{"formula": "clean W(110) surface", "case": "reaction C6H18NSi2* → CH2* + C5H16NSi2* at a full inhibitor layer of hexamethyldisilazane (bound by SiMe3(NHSiMe3) → Si2C6H18N* + ½ H2; 2.0 per nm²), 1.48 nm² cell", "xc": "transition-state theory on r2SCAN+rVV10", "remark": "this method missed its lab check on layers' densities and losses; some of the layer's molecules broke further as it was packed; with estimated vibrations", "Arrhenius activation energy for the forward reaction (250 °C) [eV]": 0.12, "log10 of the forward pre-exponential factor (in s⁻¹) at 250 °C": 12.7, "base-10 logarithm of the forward rate constant in s⁻¹ at 250 °C": 11.6, "base-10 logarithm of the per-site forward rate in s⁻¹ at 250 °C, assuming no reverse reaction": 11.6}
{"formula": "pristine TiN(100)", "case": "reaction C12H28NSi* → CH3* + C11H25NSi* at a full inhibitor layer of (dimethylamino)dimethyl(octyl)silane (bound by SiMe2(nOct)(NMe2) → SiC12H28N* + ½ H2; 1.1 per nm²), 1.78 nm² cell", "xc": "transition-state theory on optB88-vdW//r2SCAN+rVV10", "remark": "r2SCAN+rVV10 missed its lab check on layers' densities and losses; a higher saddle may lie on the way; the saddle may be that of another motion; with estimated vibrations", "Arrhenius activation energy for the forward reaction (250 °C) [eV]": 1.89, "base-10 logarithm of the forward rate constant in s⁻¹ at 250 °C": -5.2, "base-10 logarithm of the per-site forward rate in s⁻¹ at 250 °C, assuming no reverse reaction": -5.2}
{"formula": "clean Mo(110) surface", "case": "reaction 2 SiC4H11O3* → Si2C4H13O6* + C4H9* at a full inhibitor layer of butyltrihydroxysilane (bound by Si(nBu)(OH)3 → SiC4H11O3* + ½ H2; 5.2 per nm²), 1.54 nm² cell", "xc": "transition-state theory on optB88-vdW//r2SCAN+rVV10", "remark": "r2SCAN+rVV10 missed its lab check on layers' densities and losses; from a constrained structure, not a true saddle; with estimated vibrations", "Arrhenius activation energy for the forward reaction (250 °C) [eV]": 2.39, "base-10 logarithm of the forward rate constant in s⁻¹ at 250 °C": -9.6, "base-10 logarithm of the per-site forward rate in s⁻¹ at 250 °C, assuming no reverse reaction": -9.6}